crystal & case & functional & remark & E$_{B}$ (bound if positive) relative to 2 separate interstitial F atoms at 3.8 Å in a-SiO$_{2}$, for E$_{F}$ = E$_{midgap}$(a-InGaZnO$_{4}$) [eV] & energy gained by binding 2 separate interstitial F atoms from 3.8 Å into a-SiO$_{2}$ (positive if bound), E$_{F}$ at the bottom of the a-InGaZnO$_{4}$ conduction band [eV] \\
\hline
O vacancy with 2 added F atoms near the amorphous SiO$_{2}$/amorphous InGaZnO$_{4}$ interface & 0.7 angstroms inside the InGaZnO$_{4}$ (amorphous) from interface 2 & r²SCAN & one site in one model; a lower structure may be missing; not checked against measurements & 3.54 & 3.54 \\